DFT results

Task: estimate the DFT (PBEsol) result for a (110) slab of Mg-Ta-Ir-Zn compound MgTaIrZn (F4̄3m, No. 216) (4.4 Å slab) (remark: doubtful).
Answer: work function 4.08 eV

Task: estimate the optB86b-vdW result for a (100) slab of zirconium niobium nitride (ZrNbN) (P4/nmm, No. 129) (8.2 Å slab).
Answer: work function 3.46 eV

Task: estimate the DFT (PBEsol) result for a thin (110)-oriented layer of Ca-Sc-Au compound CaScAu₄ (about 10 Å thick, with copper in place of the outermost gold).
Answer: work function 3.29 eV

Q: What does r2SCAN meta-GGA give for a (010) slab of Ca-Pd-Au compound Ca₆PdAu₅ (Cmmm, No. 65) (7.5 Å slab)?
A: The work function is 2.89 eV.

Task: estimate the r2SCAN meta-GGA result for a (110) slab of Pt-Cu compound Pt₃Cu (P4/mmm, No. 123) (7.7 Å slab).
Answer: work function 5.45 eV

Q: What does HSE06 hybrid DFT give for a (101) slab of zirconium telluride (Zr₅Te₄) (I4/m, No. 87) (10.8 Å slab)?
A: The work function is 3.38 eV.

Task: estimate the MGGAC result for a (101̄0) slab of La-Ir compound La₂Ir (P3̄m1, No. 164) (14.6 Å slab).
Answer: work function 2.54 eV

Task: estimate the HSE06 hybrid DFT result for a thin (101)-oriented layer of Sr-Ca compound Sr₃Ca₄ (thickness ≈ 9 Å, indexed as {710} in the underlying cubic cell) (remark: doubtful: this k-mesh is coarse for a metal).
Answer: work function 2.71 eV

Q: What does r2SCAN meta-GGA give for a (110) slab of Rh-Cu-Al compound RhCu₂Al₃ (P4/mmm, No. 123) (10.7 Å slab)?
A: The work function is 4.74 eV.

Q: What does DFT (PBEsol) give for a (110) film of PtSi (about 8 Å thick, with Al for the outermost Si)?
A: The work function is 4.48 eV.

Task: estimate the optB88-vdW result for a (001) slab of Zr-Al compound Zr₄Al (I4/m, No. 87) (4.2 Å slab).
Answer: work function 2.78 eV

Task: estimate the vdW-DF3-opt1 result for a (110) slab of vanadium tungsten silicide (VW₂Si₆) (I4/mmm, No. 139) (6.7 Å slab).
Answer: work function 4.44 eV

Task: estimate the rev-vdW-DF2 result for a (110) slab of Sc-Rh compound ScRh₄ (I4/m, No. 87) (8.6 Å slab).
Answer: work function 5.05 eV

Task: estimate the r2SCAN meta-GGA result for a thin (001)-oriented layer of niobium metal (about 14 Å thick, with molybdenum in place of the outermost niobium).
Answer: work function 4.37 eV

Q: What does r2SCAN meta-GGA give for the (11-20) surface of La2GaTe (R-3m) (10.8 Å film)?
A: The work function is 2.62 eV.

Q: What does HSE06 hybrid DFT give for the (001) surface of Ag3Te2 (P-421m) (10.2 Å film)?
A: The work function is 5.42 eV.